Calculated properties

DFT-r2SCAN predicts that Zr5CdBi3 in P63/mcm, No. 193 has a net spin moment of 0.00 μB/atom.

r2SCANh gives Zn16Si8O31Se in P1, No. 1 a net spin moment of 0.00 μB/atom.

DFT-r2SCAN gives Hf5Zr3N2 in Ibam, No. 72 (remark: the magnetic order is undecided) a net spin moment of 0.04 μB/atom.

r2SCAN+rVV10 gives CsLaCdTe3 in Cmcm, No. 63 a net spin moment of 0.00 μB/atom.

DFT-r2SCAN predicts that PdAu2Ga3 in P21/m, No. 11 has a net spin moment of 0.00 μB/atom.

DFT-r2SCAN predicts that Ti3Re2Pt in P4/mmm has a net spin moment of 0.00 μB/atom.

r2SCAN+rVV10 predicts that TiSCl in Pmmn, No. 59 has a net spin moment of 0.33 μB/atom.

DFT-r2SCAN gives Zr3Fe2Si3 in Cmcm, No. 63 (remark: the magnetic order is undecided) a net spin moment of 0.00 μB/atom.

r2SCAN+rVV10 gives Y4HgSe2 in Cmcm, No. 63 a net spin moment of 0.00 μB/atom.

r2SCAN0 predicts that Ca3Sn2O7 in Cmc21, No. 36 has a net spin moment of 0.00 μB/atom.

r2SCAN+rVV10 predicts that BiTiO3Br in C2/m has a net spin moment of 0.00 μB/atom.

DFT-PBEsol predicts that Rb6PdGe2 in R-3m has a net spin moment of 0.00 μB/atom.

r2SCAN+D4 predicts that Sb2AsSe in Cm, No. 8 has a net spin moment of 0.00 μB/atom.

r2SCAN+U gives MnGa2F6 in Imma, No. 74 a net spin moment of 0.00 μB/atom.

DFT-r2SCAN gives Y4Pt2GeAs in Pm, No. 6 a net spin moment of 0.00 μB/atom.

r2SCAN+rVV10 gives MgIn2O4 in P4122 a net spin moment of 0.00 μB/atom.